C-type Dy<sub>2</sub>O<sub>3</sub>, Co dopant on a Dy site, substitutional site 8a, coordination number 6 with O ligands, mean bond length at the site 2.28 Å
functional: DD-RSH-CAM
d_NN(Co–O) at q = -1: 2.18 Å
displacement of Co from the lattice site in charge state -1: 0.03 Å

ordered Mg₀.₅Zn₀.₅O [Pmc2₁], cobalt interstitial defect (Coᵢ), ordered alloy
functional: r2SCAN
remark: this charge state isn't settled
d_NN(Co–O) at q = +3: 1.95 Å

anatase TiO2 [I41/amd], Co on Ti's site
functional: DD-RSH-CAM
d_NN(Co–O) at q = -3: 2.03 Å
displacement of Co from the lattice site in charge state -3: 0.02 Å

yttrium aluminum garnet (Y₃Al₅O₁₂), cobalt incorporated on the yttrium sublattice (Co_Y)
functional: HSE06
d_NN(Co–O) at q = +2: 1.94 Å
displacement of Co from the lattice site in charge state +2: 0.67 Å
d_NN(Co–O) at q = +1: 2.00 Å
displacement of Co from the lattice site in charge state +1: 0.54 Å
d_NN(Co–O) at q = 0: 2.04 Å
displacement of Co from the lattice site in charge state 0: 0.43 Å